Computed values

formula, symmetry, method, remark, result
W2FeIr9, "P4/mmm, No. 123", DFT-r2SCAN, -, W 5d electron count per atom (filled states) 4.8; normalized first moment of the occupied W 5d projected density of states about E_F -4.15 eV; Fe 3d electron count per atom (filled states) 6.4; normalized first moment of the occupied Fe 3d projected density of states about E_F -3.86 eV; Ir 5d electron count per atom (filled states) 7.9; normalized first moment of the occupied Ir 5d projected density of states about E_F -3.79 eV
La3Ir, Pnma, DFT-r2SCAN, elastically unstable, elastic constant C11 78.2 GPa; elastic constant C12 21.8 GPa; elastic constant C13 31.9 GPa; elastic constant C22 51.9 GPa; elastic constant C23 25.7 GPa; elastic constant C33 55.7 GPa
TlEuPS4, "Pnma, No. 62", r2SCAN+rVV10, -, first-neighbor distance r(P–S) 2.04 Å; first-neighbor distance r(Eu–S) 2.94 Å; first-neighbor distance r(Tl–S) 3.23 Å
C24H20N2O12, "P-1, No. 2", r2SCAN+rVV10 shifted to the HSE06 gap, -, index of refraction at 589 nm along a principal axis tilted 33° from a 1.57; 589 nm refractive index for polarization 53° off the c-axis 1.90; n(589 nm) at 20° from the b axis 1.97
RbPr2CuS4, "Cmcm, No. 63", r2SCAN+rVV10 shifted to the HSE06 gap, -, refractive index in the long-wavelength limit 2.40; ε_∞ 5.76; refractive index at a wavelength of 589 nm 2.57; long-wavelength refractive-index anisotropy 0.149; Δn at 589 nm 0.222; direct absorption onset at α = 1 μm⁻¹ 2.91 eV
MnIn2O5, "Pnma, No. 62", r2SCAN+U, -, hole effective mass along the b axis 0.32 m0; hole eff. mass (c direction) 17 m0
RuRh2In4, "I4/mmm, No. 139", DFT-r2SCAN, -, EFG tensor eigenvalue V_zz for Ru -3.19 ×10²¹ V/m²; quadrupole asymmetry parameter for ruthenium 0.00; Ru quadrupolar coupling constant C_Q (absolute value) 35.4 MHz; max. NQR freq. (Ru) 10.6 MHz; EFG tensor eigenvalue V_zz for Rh -3.32 ×10²¹ V/m²; quadrupole asymmetry parameter for rhodium 0.54
NaHgIF2, P21/m, r2SCAN+rVV10, -, V/N 21.0 Å^3/atom
Y2TiRh2, "C2/c, No. 15", DFT-r2SCAN, -, "resistivity × MFP, worst axis 37.2 ×10⁻¹⁶ Ω m²"
CrAsS, "P2_13, No. 198", r2SCAN shifted to the HSE06 gap, -, refractive index in the long-wavelength limit 3.50; ε_∞ 12.3; refractive index at a wavelength of 589 nm 4.44; direct absorption onset at α = 1 μm⁻¹ 2.18 eV; calculated onset energy in excess of the band gap E_g 0.36 eV; direct absorption onset at α = 10 μm⁻¹ 2.32 eV
Ag9In2Bi, "P4/mmm, No. 123", DFT-r2SCAN, -, Bi 6s electron count per atom (filled states) 1.9; normalized first moment of the occupied Bi 6s projected density of states about E_F -11.11 eV; Bi 6p electron count per atom (filled states) 3.7; normalized first moment of the occupied Bi 6p projected density of states about E_F -3.33 eV
niobium oxide phosphate, "Pna2_1, No. 33", DFT-r2SCAN, -, EFG tensor eigenvalue V_zz for Nb 3.01 ×10²¹ V/m²; quadrupole asymmetry parameter for niobium 0.57; Nb quadrupolar coupling constant C_Q (absolute value) 23.3 MHz; max. NQR freq. (Nb) 3.78 MHz; EFG tensor eigenvalue V_zz for P -0.78 ×10²¹ V/m²; quadrupole asymmetry parameter for phosphorus 0.92
SrGaPuO5, "C2/c, No. 15", DFT-r2SCAN, -, 300 K effective density of valence-band states N_V 2.1e+20 cm⁻³; VB1–VB2 splitting in the spin channel of the VBM 0.21 eV; splitting between the highest spin-up and highest spin-down valence states 1.12 eV
LiInSiO4, Pnma, DFT-r2SCAN, -, elastic constant C11 200 GPa; elastic constant C12 74.3 GPa; elastic constant C13 63.8 GPa; elastic constant C22 210 GPa; elastic constant C23 56.3 GPa; elastic constant C33 213 GPa
Hf3RhO, Cmcm, DFT-r2SCAN, -, EFG tensor eigenvalue V_zz for Rh 13.1 ×10²¹ V/m²; quadrupole asymmetry parameter for rhodium 0.46; EFG tensor eigenvalue V_zz for O -1.28 ×10²¹ V/m²; quadrupole asymmetry parameter for oxygen 0.55; O quadrupolar coupling constant C_Q (absolute value) 0.790 MHz; max. NQR freq. (O) 0.225 MHz
Ra3CaTa2O9, "P-3m1, No. 164", DFT-r2SCAN, -, energy above hull (E_hull) 0.0 meV atom⁻¹; cohesive energy of the solid 6.47 eV atom⁻¹; density 8.91 g/cm^3; formation energy E_f calculated with spin–orbit coupling (SOC) -3.272 eV atom⁻¹